Calculations on a neutral gallium-on-phosphorus antisite defect (Ga<sub>P</sub>) in Ca<sub>4</sub>GaP (P4/mmm, no. 123) (supercell size: 24 atoms) with HSE06 yield a DOS near E<sub>F</sub> (about ±0.4 eV) of 0.487 states/eV per atom.

With SCAN+rVV10, we obtain for an atomically thin sheet of VPtSe3Te (remark: doubtful: the average over energy may be far from the value at the Fermi level itself, and can even change the other way) a DOS near E<sub>F</sub> (about ±0.4 eV) of 0.153 states/eV per atom and a DOS spin polarization near E<sub>F</sub> of 37.27 %.

With WC, we obtain for Ga<sub>2</sub>AlN<sub>2</sub>P (P3m1, no. 156) a DOS near E<sub>F</sub> (about ±0.4 eV) of 0.084 states/eV per atom.

With r2SCAN, we obtain for TaNb<sub>2</sub>Co<sub>9</sub> (P4/mmm, no. 123) a DOS near E<sub>F</sub> (about ±0.4 eV) of 0.836 states/eV per atom.

With r2SCAN+SOC, we obtain for cadmium substituting for indium (Cd<sub>In</sub>) in Ca<sub>2</sub>PdIn (P4/mmm, no. 123) (on 1 of 8 sublattice sites) a DOS near E<sub>F</sub> (about ±0.4 eV) of 0.483 states/eV per atom.

Calculations on a neutral palladium-site vacancy (V<sub>Pd</sub>) (next to 2 Hf, 4 Pd and 6 Zn) in HfPd<sub>6</sub>Zn<sub>5</sub> (Cmmm, no. 65) (supercell size: 36 atoms) with r2SCAN yield a DOS near E<sub>F</sub> (about ±0.4 eV) of 0.337 states/eV per atom.

Calculations on a neutral Ge vacancy (site 8 of 8) in Sn3SiGe4 (Cm) (48-atom cell) with HISS (remark: doubtful: a label or description may not fit the structure that was computed) yield a DOS near E<sub>F</sub> (about ±0.4 eV) of 0.109 states/eV per atom.

Calculations on a neutral Ti vacancy (next to 1 C and 3 N) in Ti8C2N3 (C2/m) (26-atom cell) with r2SCAN yield a DOS near E<sub>F</sub> (about ±0.4 eV) of 0.462 states/eV per atom.